Calculated properties

r²SCAN+rVV10//rev-vdW-DF2 gives Ru(CH2CHCHCH2)(PhEt) adsorbed on Ru(0001) precovered with 1.3 PhEt per nm² (1.59 nm² cell, PhEt: ethylbenzene) (remark: the same calculation in rev-vdW-DF2 missed its lab check on clean surfaces; an adsorbate's ring lies on the surface, and has nearly left its metal; a bond is so stretched that an adsorbate may be little more than its pieces) a shift in adsorption energy vs. the clean surface (positive if weaker) of 0.95 eV.
r²SCAN+rVV10//rev-vdW-DF2 gives Mo((CH3)3CN)2(N(CH3)2)2 adsorbed on Mo(321) precovered with 5.4 Si per nm² (A = 1.67 nm²) (remark: the same calculation in rev-vdW-DF2 missed its lab check on clean surfaces; an adsorbed state may be short-lived; the clean surface was searched harder than the layer) a shift in adsorption energy vs. the clean surface (positive if weaker) of 1.96 eV.